When URuSi (Pnma) is calculated with r2SCAN meta-GGA, the electrons per atom (filled shells, Si 3p) is 2.5 and the band centre from the Fermi level (filled shells, Si 3p) is -3.45 eV.

When a self-trapped hole (STH) in Cs2Sn(NH2)6 (P-3) is calculated with r²SCAN+rVV10, the hopping barrier is 0.20 eV.

We ran r2SCAN meta-GGA on Bi2Ti2O7 (C2/m) and found that its hole polaron mass is 5.4 m_e.

We ran r2SCAN meta-GGA on NbRhIrGa (I-4m2) and found that its field gradient Vzz (Ir) is -3.06 ×10²¹ V/m², its field gradient's asymmetry (Ir) is 0.00, its quadrupole coupling size (Ir) is 60.5 MHz and its highest NQR line (Ir) is 30.2 MHz.